We ran LAK on r²SCAN geometries on an O atom (bonded to 2 In, 1 Ga and 1 Zn at 1.99 to 2.20 Å) in amorphous In-Ga-Zn oxide (In:Ga:Zn = 1:2:1) (defect-free, quenched sample 1) (remark: such values missed their lab check; a learned potential made the glass) and found that its C_Q (e²qQ/h) of ¹⁷O is -2.35 MHz.
When an O atom (bonded to 4 In; 3.71 Å from the defect) at interstitial H (charge +1; as a hydroxyl; nearest metals In at 2.7 Å, In at 2.8 Å, In at 3.1 Å, In at 3.2 Å and In at 3.2 Å) in amorphous In2O3 is calculated with HSE06 on r²SCAN geometries (remark: such values missed their lab check; a learned potential made the glass; includes a lasting rearrangement of the glass), the C_Q (e²qQ/h) of ¹⁷O is -2.36 MHz.
We ran r²SCAN on an O atom (bonded to 2 In and 1 Ga; 3.40 Å from the defect) at an O vacancy holding one H (charge +1; as H on metal; the missing O was bonded to 3 In and 1 Zn; nearest metals Zn at 1.8 Å, In at 2.1 Å, In at 2.4 Å, In at 2.5 Å and Ga at 3.6 Å) in amorphous InGaZnO4 (remark: such values missed their lab check; a learned potential made the glass) and found that its C_Q (e²qQ/h) of ¹⁷O is 5.15 MHz and its EFG asymmetry parameter η is 0.15.
We ran HSE06 on r²SCAN geometries on an O atom (bonded to 2 Ga and 1 Zn; 2.69 Å from the defect) at interstitial H (charge -1; as a hydroxyl; nearest metals Ga at 2.4 Å, In at 2.6 Å, Zn at 2.9 Å, Ga at 3.1 Å and Ga at 3.3 Å) in amorphous 1:1:2 indium-gallium-zinc oxide (remark: such values missed their lab check; a learned potential made the glass; metals trap two of the electrons, and in HSE06 such forms are almost never as stable as charge +1; includes a lasting rearrangement of the glass) and found that its C_Q (e²qQ/h) of ¹⁷O is -5.00 MHz.
We ran HSE06 on r²SCAN geometries on an O atom (bonded to 2 Ga and 2 Zn at 1.88 to 2.24 Å) in amorphous In-Ga-Zn oxide (In:Ga:Zn = 1:3:2) (defect-free, quenched sample 1) (remark: such values missed their lab check; a learned potential made the glass) and found that its C_Q (e²qQ/h) of ¹⁷O is 3.78 MHz.
We ran HSE06 on r²SCAN geometries on an O atom (bonded to 2 In and 1 Ga at 1.85 to 2.24 Å) in amorphous In-Ga mixed oxide with a molar In-to-Ga ratio of 1:5 (defect-free, quenched sample 2) (remark: such values missed their lab check; a learned potential made the glass) and found that its C_Q (e²qQ/h) of ¹⁷O is 4.91 MHz.
When an O atom (bonded to 4 Zn at 1.92 to 2.12 Å) (the lower in coupling of 2 such) in amorphous In-Zn mixed oxide with a molar In-to-Zn ratio of 1:5 (defect-free, quenched sample 1) is calculated with r²SCAN with semicore states (remark: such values missed their lab check; a learned potential made the glass), the C_Q (e²qQ/h) of ¹⁷O is -1.68 MHz.
We ran r²SCAN with semicore states on an O atom (bonded to 3 In at 2.01 to 2.15 Å) in amorphous 2:1:2 indium-gallium-zinc oxide (defect-free, quenched sample 4) (remark: such values missed their lab check; a learned potential made the glass) and found that its C_Q (e²qQ/h) of ¹⁷O is 4.62 MHz.
We ran r²SCAN on an O atom (bonded to 2 In and 2 Zn at 1.98 to 2.22 Å) in amorphous 4:2:3 indium-gallium-zinc oxide (defect-free, quenched sample 2) (remark: such values missed their lab check; a learned potential made the glass) and found that its C_Q (e²qQ/h) of ¹⁷O is 1.47 MHz and its EFG asymmetry parameter η is 0.61.
We ran HSE06 on r²SCAN geometries on an O atom (bonded to 2 In and 1 Ga at 1.83 to 2.09 Å) in amorphous In-Ga mixed oxide with a molar In-to-Ga ratio of 3:1 (defect-free, quenched sample 1) (remark: such values missed their lab check; a learned potential made the glass) and found that its C_Q (e²qQ/h) of ¹⁷O is 5.60 MHz.
When an O atom (bonded to 4 Ga; 3.23 Å from the defect) at an O vacancy (charge 0; the missing O was bonded to 4 Ga; nearest metals Ga at 1.4 Å, Ga at 2.0 Å, Ga at 2.1 Å, Ga at 2.2 Å and Ga at 3.4 Å) in Ga<sub>2</sub>O<sub>3</sub> in the amorphous phase is calculated with LAK on r²SCAN geometries (remark: such values missed their lab check; a learned potential made the glass), the C_Q (e²qQ/h) of ¹⁷O is -2.04 MHz.
We ran HSE06 on r²SCAN geometries on an O atom (bonded to 3 In and 1 Ga; 2.54 Å from the defect) at an O vacancy holding one H (charge +1; as H on metal; the missing O was bonded to 2 In and 1 Ga; nearest metals In at 2.0 Å, In at 2.2 Å, Ga at 2.9 Å, In at 3.3 Å and In at 3.9 Å) in amorphous 4:1:1 indium-gallium-zinc oxide (remark: such values missed their lab check; a learned potential made the glass; includes a lasting rearrangement of the glass) and found that its C_Q (e²qQ/h) of ¹⁷O is 2.34 MHz.
When an O atom (bonded to 3 In and 1 Zn; 3.04 Å from the defect) at interstitial H (charge -1; as a hydroxyl; nearest metals In at 2.7 Å, In at 2.8 Å, In at 2.9 Å, In at 3.0 Å and Zn at 3.1 Å) in amorphous 3:1:1 indium-gallium-zinc oxide is calculated with r²SCAN (remark: such values missed their lab check; a learned potential made the glass; metals trap two of the electrons, and in HSE06 such forms are almost never as stable as charge +1; includes a lasting rearrangement of the glass), the C_Q (e²qQ/h) of ¹⁷O is 2.61 MHz and the EFG asymmetry parameter η is 0.88.
When an O atom (bonded to 1 In, 1 Ga and 2 Zn; 2.88 Å from the defect) at an O vacancy holding two H (charge +2; as one H on metal and a hydroxyl; the missing O was bonded to 1 Ga and 2 Zn; nearest metals Ga at 1.8 Å, Zn at 1.9 Å, Zn at 2.9 Å, Ga at 3.3 Å and Zn at 3.4 Å) in amorphous 1:1:4 indium-gallium-zinc oxide is calculated with HSE06 on r²SCAN geometries (remark: such values missed their lab check; a learned potential made the glass), the C_Q (e²qQ/h) of ¹⁷O is 2.09 MHz.